orthorhombic calcium yttrium gallium oxide (CaYGa3O7) in Cmm2 | DFT-r2SCAN | n(O 2p) per atom summed over filled states: 5.0 | VBM-referenced center of mass of the occupied O 2p partial DOS: -1.76 eV
triclinic C10H10BrO5P in P-1 | r²SCAN+rVV10 | n(C 2p) per atom summed over filled states: 2.8 | VBM-referenced center of mass of the occupied C 2p partial DOS: -4.95 eV | n(H 1s) per atom summed over filled states: 0.6 | VBM-referenced center of mass of the occupied H 1s partial DOS: -6.28 eV | n(P 3p) per atom summed over filled states: 1.3 | VBM-referenced center of mass of the occupied P 3p partial DOS: -6.55 eV
tetragonal BaFScSe2 in P4/mmm | DFT-r2SCAN | n(Ba 5p) per atom summed over filled states: 6.0 | VBM-referenced center of mass of the occupied Ba 5p partial DOS: -12.64 eV | n(Sc 3d) per atom summed over filled states: 1.4 | VBM-referenced center of mass of the occupied Sc 3d partial DOS: -3.26 eV | n(Se 4p) per atom summed over filled states: 5.1 | VBM-referenced center of mass of the occupied Se 4p partial DOS: -1.82 eV
delta-MoN in P63mc | DFT-r2SCAN | n(Mo 4d) per atom summed over filled states: 4.5 | centroid of the occupied Mo 4d PDOS (EF = 0): -3.91 eV | n(N 2p) per atom summed over filled states: 4.1 | centroid of the occupied N 2p PDOS (EF = 0): -5.81 eV
tetragonal manganese tungsten germanide (Mn2WGe) in I4/mmm | DFT-r2SCAN | n(Ge 4p) per atom summed over filled states: 3.2 | centroid of the occupied Ge 4p PDOS (EF = 0): -4.67 eV
Sr3MgSn3 in C2/m | DFT-r2SCAN | n(Sn 5s) per atom summed over filled states: 1.6 | centroid of the occupied Sn 5s PDOS (EF = 0): -7.50 eV | n(Sn 5p) per atom summed over filled states: 3.8 | centroid of the occupied Sn 5p PDOS (EF = 0): -2.14 eV
rhombohedral Fe7Th2 in R-3m | DFT-r2SCAN | n(Th 6d) per atom summed over filled states: 3.2 | centroid of the occupied Th 6d PDOS (EF = 0): -2.66 eV | n(Th 5f) per atom summed over filled states: 0.6 | centroid of the occupied Th 5f PDOS (EF = 0): -1.64 eV | n(Fe 3d) per atom summed over filled states: 6.7 | centroid of the occupied Fe 3d PDOS (EF = 0): -2.56 eV
orthorhombic Ge2InPt2RhY3 in Amm2 | DFT-r2SCAN | n(Y 4d) per atom summed over filled states: 2.1 | centroid of the occupied Y 4d PDOS (EF = 0): -2.80 eV | n(Rh 4d) per atom summed over filled states: 8.4 | centroid of the occupied Rh 4d PDOS (EF = 0): -2.59 eV | n(Pt 5d) per atom summed over filled states: 9.0 | centroid of the occupied Pt 5d PDOS (EF = 0): -3.59 eV
monoclinic Y-Ag-Sn compound Y3Ag2Sn4 in C2/m | DFT-r2SCAN | n(Y 4d) per atom summed over filled states: 2.1 | centroid of the occupied Y 4d PDOS (EF = 0): -2.31 eV | n(Ag 4d) per atom summed over filled states: 9.8 | centroid of the occupied Ag 4d PDOS (EF = 0): -5.59 eV | n(Sn 5s) per atom summed over filled states: 1.4 | centroid of the occupied Sn 5s PDOS (EF = 0): -7.89 eV
C14H15NO in Pc | r²SCAN+rVV10 | n(N 2p) per atom summed over filled states: 4.1 | VBM-referenced center of mass of the occupied N 2p partial DOS: -5.68 eV
monoclinic As2Bi3La6Se in C2/m | r²SCAN+rVV10 | n(La 5d) per atom summed over filled states: 2.0 | n(La 4f) per atom summed over filled states: 0.2 | centroid of the occupied La 4f PDOS (EF = 0): -1.78 eV | n(Bi 6s) per atom summed over filled states: 1.6 | centroid of the occupied Bi 6s PDOS (EF = 0): -10.54 eV | n(Bi 6p) per atom summed over filled states: 3.7
monoclinic La-Sn-Bi compound La8Sn3Bi3 in C2 | r²SCAN+rVV10 | n(La 5d) per atom summed over filled states: 2.1 | centroid of the occupied La 5d PDOS (EF = 0): -1.93 eV | n(La 4f) per atom summed over filled states: 0.1 | centroid of the occupied La 4f PDOS (EF = 0): -1.48 eV | n(Sn 5s) per atom summed over filled states: 1.4 | centroid of the occupied Sn 5s PDOS (EF = 0): -7.04 eV
Cs8As2Te in Immm | r²SCAN+rVV10 | n(Cs 5p) per atom summed over filled states: 5.9 | VBM-referenced center of mass of the occupied Cs 5p partial DOS: -10.13 eV | n(As 4s) per atom summed over filled states: 1.8 | VBM-referenced center of mass of the occupied As 4s partial DOS: -8.29 eV | n(As 4p) per atom summed over filled states: 4.8 | VBM-referenced center of mass of the occupied As 4p partial DOS: -0.34 eV
C14H14Cu2I2N4 in C2/c | r²SCAN+rVV10 | n(H 1s) per atom summed over filled states: 0.6 | VBM-referenced center of mass of the occupied H 1s partial DOS: -6.74 eV | n(I 5p) per atom summed over filled states: 5.5 | VBM-referenced center of mass of the occupied I 5p partial DOS: -2.40 eV
cubic Sc-Zr-Ir-Cu compound ScZrIrCu in F-43m | DFT-r2SCAN | n(Sc 3d) per atom summed over filled states: 1.9 | centroid of the occupied Sc 3d PDOS (EF = 0): -2.62 eV | n(Zr 4d) per atom summed over filled states: 3.1 | centroid of the occupied Zr 4d PDOS (EF = 0): -2.73 eV | n(Ir 5d) per atom summed over filled states: 8.0 | centroid of the occupied Ir 5d PDOS (EF = 0): -3.27 eV
orthorhombic Sc-Ga-Sn compound Sc4Ga3Sn in Imm2 | DFT-r2SCAN | n(Sc 3d) per atom summed over filled states: 1.8 | centroid of the occupied Sc 3d PDOS (EF = 0): -1.47 eV | n(Ga 4s) per atom summed over filled states: 1.2 | centroid of the occupied Ga 4s PDOS (EF = 0): -6.37 eV | n(Ga 4p) per atom summed over filled states: 2.6 | centroid of the occupied Ga 4p PDOS (EF = 0): -2.22 eV